DFT results

K2BaPbBi2 intermetallic (space group #26) | r2SCAN+rVV10 | B_0 22 GPa
Mg2AgZn (space group P4/mmm) | r2SCAN meta-GGA | mean Mg Bader volume 6.3 Å³ | mean Ag Bader volume 30.6 Å³ | mean Zn Bader volume 27.5 Å³
LaNiPdGa2 (space group P4/nmm) | r2SCAN meta-GGA | mean La Bader volume 21.4 Å³ | mean Ni Bader volume 16.9 Å³ | mean Pd Bader volume 20.3 Å³ | mean Ga Bader volume 16.5 Å³
nickel palladium germanide (NiPdGe) (space group #129) | r2SCAN meta-GGA | product of resistivity and electron mean free path along the least favourable axis 30.8 ×10⁻¹⁶ Ω m²